Compound & Symmetry & Method & Remark & Result \\
\hline
RbCoCrTe3 & P21/m & r2SCAN+rVV10 & - & degree of spin polarization of the current -53 % \\
Ba$_3$Ti$_2$O$_7$ & I4/mmm, no. 139 & DFT-r2SCAN & - & electron effective mass m$_n$* (density of states) 1.6 m0; conduction band effective density of states N$_c$ at room temperature 5.2e+19 cm⁻³; splitting between the lowest and second-lowest conduction bands 0.05 eV; m$_h$ 4.7 m0; valence band DOS mass 14 m0; effective density of states in the valence band at room temperature 1.3e+21 cm⁻³ \\
LaSc$_3$Au$_2$ & Pmc2$_1$, no. 26 & DFT-r2SCAN & - & CIELAB lightness L* 77; CIELAB a* (+ red, − green) 0.00; CIELAB yellow-blue coordinate b* 4; chroma (C*$_{ab}$) 4 \\
Zr4TaRu5 & P4/mmm & DFT-r2SCAN & metallic, and in good metals electrons carry most of the heat & B/G 2.49; longitudinal speed of sound 5.53 km/s; shear wave velocity 2.83 km/s; average acoustic velocity 3.17 km/s; Debye temperature (Θ$_D$) 367 K; lower limit of lattice thermal conductivity 0.94 W/(m·K) \\